{"formula": "YV6Sn6", "sg": "P6/mmm, #191", "xc": "r2SCAN", "shear modulus μ [GPa]": 88, "Young's modulus [GPa]": 216}
{"formula": "Ta2Al4C5", "sg": "R-3m, #166", "xc": "r2SCAN", "shear modulus μ [GPa]": 153, "Young's modulus [GPa]": 374}
{"formula": "Mn2Co", "sg": "Imma, #74", "xc": "r2SCAN", "shear modulus μ [GPa]": 84, "Young's modulus [GPa]": 204}
{"formula": "Fe2Co3Si", "sg": "Cmmm, #65", "xc": "r2SCAN", "shear modulus μ [GPa]": 118, "Young's modulus [GPa]": 298}
{"formula": "fergusonite lanthanum niobate", "xc": "r2SCAN", "shear modulus μ [GPa]": 39, "Young's modulus [GPa]": 104}
{"formula": "Nb2Ru3Pt3", "sg": "Pmmm", "xc": "r2SCAN", "shear modulus μ [GPa]": 171, "Young's modulus [GPa]": 429}
{"formula": "D022 TaPd3", "xc": "r2SCAN", "shear modulus μ [GPa]": 92, "Young's modulus [GPa]": 245}
{"formula": "Sr2NiNbO6", "sg": "I4/m", "xc": "r2SCAN", "shear modulus μ [GPa]": 67, "Young's modulus [GPa]": 177}
{"formula": "chalcopyrite CaGeN2", "xc": "r2SCAN", "shear modulus μ [GPa]": 55, "Young's modulus [GPa]": 144}
{"formula": "ordered Sc0.125Ga0.875N", "sg": "Cm, #8", "xc": "r2SCAN", "shear modulus μ [GPa]": 95, "Young's modulus [GPa]": 244}
{"formula": "Mn2ZnN", "sg": "Cmcm, #63", "xc": "r2SCAN", "shear modulus μ [GPa]": 76, "Young's modulus [GPa]": 184}
{"formula": "Zr4MoC4", "sg": "I4/m, #87", "xc": "r2SCAN", "shear modulus μ [GPa]": 141, "Young's modulus [GPa]": 344}
{"formula": "Gd3CuO6", "sg": "P-1, #2", "xc": "r2SCAN+U+rVV10", "shear modulus μ [GPa]": 57, "Young's modulus [GPa]": 151}
{"formula": "Na3Sc(BO3)2", "sg": "P2_1/c, #14", "xc": "r2SCAN", "shear modulus μ [GPa]": 37, "Young's modulus [GPa]": 97}
{"formula": "antiperovskite Co3InN", "xc": "r2SCAN", "shear modulus μ [GPa]": 106, "Young's modulus [GPa]": 272}
{"formula": "ReCoBe", "sg": "Imma, #74", "xc": "r2SCAN", "shear modulus μ [GPa]": 153, "Young's modulus [GPa]": 386}
{"formula": "Ti3C2S", "sg": "P6_3/mmc, #194", "xc": "r2SCAN", "shear modulus μ [GPa]": 156, "Young's modulus [GPa]": 374}
{"formula": "Co3In2O8", "sg": "C2/m", "xc": "r2SCAN", "shear modulus μ [GPa]": 76, "Young's modulus [GPa]": 203}
{"formula": "Nb2Co3Ga", "sg": "P6_3/mmc, #194", "xc": "r2SCAN", "shear modulus μ [GPa]": 82, "Young's modulus [GPa]": 214}
{"formula": "SrCa4(PO4)3F", "sg": "P63", "xc": "r2SCAN", "shear modulus μ [GPa]": 49, "Young's modulus [GPa]": 125}
{"formula": "two-layer pseudowollastonite (calcium metasilicate)", "xc": "r2SCAN", "shear modulus μ [GPa]": 51, "Young's modulus [GPa]": 129}
{"formula": "Rb3BS3", "sg": "P2_1/c, #14", "xc": "r2SCAN", "shear modulus μ [GPa]": 8, "Young's modulus [GPa]": 21}
{"formula": "Co4Ni3", "sg": "I4/mmm", "xc": "r2SCAN", "shear modulus μ [GPa]": 108, "Young's modulus [GPa]": 278}
{"formula": "Hf2CoCuGe2", "sg": "P3m1, #156", "xc": "r2SCAN", "shear modulus μ [GPa]": 91, "Young's modulus [GPa]": 227}